Simulation summary

When initially bare Al(110), after adsorbing 13.3 N per nm² (0.90 nm² cell) is calculated with r2SCAN+rVV10 (remark: a rebuilt layer, which a real surface needn't reach), the mean net atomic charge (Bader) of added N with 3 Al neighbors is -2.46 e and the mean N-Al bond length for added N bonded to 3 Al is 1.802 angstrom.
We ran PBEsol on Li7Pb2 (P-3m1, no. 164) (relaxed using the r2SCAN functional) and found that its ρ₀λ product along a (constant mean free path approximation) is 20.2 ×10⁻¹⁶ Ω m², its ρλ along the c axis at constant λ is 39.7 ×10⁻¹⁶ Ω m² and its ρλ (constant λ, from direction-averaged σ) is 24.1 ×10⁻¹⁶ Ω m².
When monoclinic (P21/c) HfO2 with Ti on 12.5% of the cation sites (clamped to the polar phase's (001) plane at +2% biaxial strain, in its own lowest orientation, one quasi-random Hf28Ti4O64 cell) is calculated with HSE06 on r2SCAN+rVV10 geometries (remark: not checked against measurements), the theoretical electronic band gap (counting any defect levels) is 4.59 eV.
We ran one-shot HSE06 on r2SCAN+rVV10 orbitals and geometries on a slab model of the antipolar orthorhombic Pbca ZrO2 (100) surface (free-standing, 6 cation layers) (+1.5% biaxially strained bare slab, indexed to a 10.1 × 5.3 × 5.1 Å cell) (remark: not checked against measurements; the k-mesh can miss a band edge) and found that its two-surface average ionization energy (IE) is 8.14 eV, its electron affinity averaged over both surfaces is 3.00 eV and its theoretical electronic band gap (counting any surface states) is 5.14 eV.
We ran r²SCAN on ZnO (space group P6_3mc) doped with 5.9×10²⁰ cm⁻³ of Ga replacing 1.39% of the Zn atoms (periodically repeated neutral dopants, lattice constants fixed at the undoped r2SCAN values, no SOC) (remark: not checked against measurements) and found that its E_F relative to the CB edge (undoped host, equal number of excess electrons, jellium countercharge) is 0.872 eV.
We ran PBEsol + defect scattering theory on Cu on Al's site in RhAl (Pm-3m) (remark: not checked against measurements; may not be converged with the cell's size) and found that its Δρ_0/c in the dilute limit is 3.53 μΩ cm per at.%.
When HCl on F/H-terminated AlN(10-10) (one F atop every surface Al, one H atop every surface N) (molecularly adsorbed at 1.08 per nm²) is calculated with r2SCAN+rVV10, the net charge of the adsorbed species by Bader partitioning is 0.03 e and the vacuum level shift upon adsorption is -0.07 eV.
When the fragmentation of an isolated Se(SiH3)Cl molecule into SeCl⁻ and SiH3 upon electron attachment is calculated with B2GP-PLYP-D3(BJ)//ωB97X-D3(BJ) (remark: not checked against measurements), the thermochemical threshold E_th(0 K) is 0.61 eV.